1. F-43m AlSb host with oxygen incorporated at 1.56% of the antimony lattice positions (2.7×10²⁰ cm⁻³), neutral impurity under periodic boundary conditions, site-symmetry group 3m, cell constrained to the undoped r2SCAN+rVV10 lattice: r2SCAN (remark: not checked against measurements) average first-shell distance around oxygen 2.313 Å, shortest bond length around O 1.917 Å, d_max(O–NN) 3.500 Å, O off-center displacement 0.77 Å, total spin moment per impurity 1 μB, mean nearest-neighbour distance at the substitution site in the pristine host 2.667 Å
2. 3C-SiC (F-43m) containing 1.5×10²¹ cm⁻³ of substitutional O_Si (3.12% of the Si sublattice), periodic array of neutral dopants, at the undoped r2SCAN lattice, site symmetry mm2: r2SCAN (remark: not checked against measurements) average first-shell distance around oxygen 2.006 Å, shortest bond length around O 1.556 Å, d_max(O–NN) 2.457 Å, O off-center displacement 0.47 Å, total spin moment per impurity 2 μB, mean nearest-neighbour distance at the substitution site in the pristine host 1.887 Å
3. BAs:O (F-43m, [O] = 2.3×10²¹ cm⁻³, 6.25% of the As sublattice), periodic array of neutral dopants, at the undoped r2SCAN lattice, site symmetry mm2: r2SCAN (remark: not checked against measurements) average first-shell distance around oxygen 2.124 Å, shortest bond length around O 1.446 Å, d_max(O–NN) 2.803 Å, O off-center displacement 0.69 Å, total spin moment per impurity 1 μB, mean nearest-neighbour distance at the substitution site in the pristine host 2.072 Å
4. 3C-SiC (F-43m) with O on 6.25% of the Si sites (3.0×10²¹ cm⁻³), periodic array of neutral dopants, at the undoped r2SCAN lattice, site symmetry mm2: r2SCAN (remark: not checked against measurements) average first-shell distance around oxygen 2.006 Å, shortest bond length around O 1.557 Å, d_max(O–NN) 2.455 Å, O off-center displacement 0.47 Å, total spin moment per impurity 2 μB, mean nearest-neighbour distance at the substitution site in the pristine host 1.887 Å